Computed values

1. CH₃C(CH₃)NC_ad on the mixed Ni–Si termination of NiSi(111) already covered by Si adatoms at an areal density of 13.0 nm⁻², A = 1.16 nm²: rev-vdW-DF2 (remark: this method missed its lab check on clean surfaces) formation energy taking CH₄(g), NH₃(g) and H₂(g) as reference states 4.33 eV, change in E_ads with respect to the pristine surface (positive = less strongly bound) 0.70 eV
2. CHC on O/Ir(111) at an O precoverage of 3.9 atoms/nm², A = 1.03 nm²: optB88-vdW//rev-vdW-DF2 (remark: the same calculation in rev-vdW-DF2 missed its lab check on clean surfaces) formation energy referenced to gas-phase CH₄ and H₂ 3.00 eV, change in E_ads with respect to the pristine surface (positive = less strongly bound) 0.37 eV
3. Ru(cyclo[CCHCHCHCH])(C2H5)(CO)2 adsorbed on Ru(0001): rev-vdW-DF2 (remark: this method missed its lab check; a ligand is bound by another atom than usual) formation energy taking Ru(s), CH₄(g), H₂O(g) and H₂(g) as the reference states 7.39 eV
4. NBN adsorbate on Rh(211): RPBE//rev-vdW-DF2 (remark: the same calculation in rev-vdW-DF2 missed its lab check) formation energy taking NH₃(g), BH₃(g) and H₂(g) as reference states -0.08 eV
5. adsorbed SiH₂Cl on the Si-terminated (111) surface of C54-phase TiSi₂ at a preadsorbed Si coverage of 8.8 atoms nm⁻², A = 1.36 nm²: rev-vdW-DF2 (remark: this method missed its lab check on clean surfaces) formation energy taking SiH₄(g), HCl(g) and H₂(g) as reference states -1.39 eV, change in E_ads with respect to the pristine surface (positive = less strongly bound) -0.04 eV
6. Rh(cyclo[CCHCHCHCH]) adsorbed on Si-terminated MnP-type RhSi(011) (axes b < a < c): RPBE//rev-vdW-DF2 (remark: the same calculation in rev-vdW-DF2 missed its lab check) formation energy relative to Rh(s), CH₄(g) and H₂(g) 6.43 eV
7. near-interfacial C_i defect in the SiO₂-on-4H-SiC(112̄0) structure, 0.9 Å into the amorphous SiO2 from interface 1, bonded to 1 C + 2 Si at charge +2, bonded to 1 C + 2 Si at charge -2, Fermi level at the VBM of 4H-SiC, against graphite: HISS (remark: one site in one model; its depth differs with its charge; not checked against measurements) formation energy of the defect with charge q = +2 2.66 eV
8. one added water molecule (whole or as two hydroxyls) in amorphous InGaZnO4 (cooled at 3 K/ps), at a site beside a void where it rests at charge 0 as two hydroxyls, with O bonded to Ga at 1.92 Å, Zn at 1.96 Å, and O bonded to Ga at 1.92 Å, Zn at 2.06 Å, In at 2.28 Å, Fermi level at the conduction band minimum, against water vapour: DD-PBE0 (remark: a learned potential made the glass; not checked against measurements, and a related check on crystals missed; without dispersion; one site in one model) formation energy at charge 0 -1.38 eV
9. TiNCl₂ adsorbed on TiN(100) exposing both N and Ti atoms: optB88-vdW//rev-vdW-DF2 (remark: the same calculation in rev-vdW-DF2 missed its lab check) formation energy taking Ti(s), HCl(g), NH₃(g) and H₂(g) as the reference states -4.99 eV
10. SiCl₃ on Si-terminated tetragonal MoSi₂(112) with 12.1 preadsorbed O atoms per nm², A = 1.24 nm²: rev-vdW-DF2 (remark: this method missed its lab check on clean surfaces; the surface itself rearranges; the layer rearranges into a lower form than its reference; may include a further rebuilding of the surface) formation energy taking HCl(g), SiH₄(g) and H₂(g) as reference states -2.94 eV
11. adsorbate cyclo[CH₂CH₂CHCHCH] on a CoSi(100) slab with Co and Si both in the terminating layer: rev-vdW-DF2 (remark: this method missed its lab check) formation energy referenced to gas-phase CH₄ and H₂ 3.81 eV
12. F_O defect in a-In-Ga-O (In/Ga = 1/1), O site, d(O–Ga) = 1.84, 1.86 Å and d(O–In) = 2.08 Å in the pristine structure, E_F = E_CBM, chemical potentials from ½F₂ and ½O₂: HISS (remark: a learned potential made the glass; not checked against measurements; one site in one model; includes a lasting rearrangement of the glass) formation energy at charge -1 1.42 eV
13. Al(acac) adsorbed on Cu(111), acac: acetylacetonate: r2SCAN+rVV10//rev-vdW-DF2 (remark: the same calculation in rev-vdW-DF2 missed its lab check) formation energy taking Al(s), CH₄(g), H₂O(g) and H₂(g) as the reference states 3.42 eV
14. F_O defect in a-In-Zn-O (In/Zn = 1/2), O site, pre-defect bonds to Zn of 1.86/1.90/1.90 Å, E_F = E_C, vs. ½F₂ and ½O₂: HSE06 hybrid DFT (remark: a learned potential made the glass; not checked against measurements; one site in one model) formation energy at charge +1 -1.37 eV, formation energy at charge -1 1.02 eV
15. BO adsorbed on IrAl(110) exposing both Al and Ir atoms: r2SCAN+rVV10//rev-vdW-DF2 (remark: the same calculation in rev-vdW-DF2 missed its lab check) formation energy taking BH₃(g), H₂O(g) and H₂(g) as reference states -2.38 eV
16. Mo atom adsorbed on the (111) surface of bcc Mo, non-reconstructed surface: r2SCAN meta-GGA (remark: not checked against measurements; this ideal face wouldn't be stable in equilibrium) bulk-referenced formation energy 0.10 eV